Task: estimate the PBEsol result for In4AsP3 (space group Cc) (remark: doubtful: it includes the strain energy of another functional's geometry).
Answer: total energy with respect to the Cm configuration with 42% unlike-atom pairs -0.453 meV per atom

Q: What does PBEsol give for Al5InSb6 (space group C222)?
A: The length of lattice vector a is 6.225 angstrom, the unit cell dimension b is 18.66 angstrom, the c-axis length is 6.225 angstrom, the crystallographic density Dx is 4.502 g/cm^3, the average distance from each atom to its closest neighbor is 2.682 angstrom and the minimum first-shell distance around Al is 2.668 angstrom.

Q: What does PET-OMat-S (machine-learned potential) give for Ni3Co3FeMn (space group P-4m2) (+3.6% biaxial strain in the (001) plane)?
A: The strain energy per atom is 12.23 meV per atom and the average in-plane stress (tensile positive) is 4.702 GPa.

Q: What does PET-MAD-S 1.6 (machine-learned potential) give for open-framework Si (Si24) (space group Cmcm)?
A: The transverse wave speed cT in a polycrystalline solid is 4.783 km s⁻¹ and the Debye temperature derived from elastic moduli is 565.3 K.
Experimentally, Si (Fd-3m) has a transverse speed of sound of 5.41 km/s and a Debye temperature of 640 K.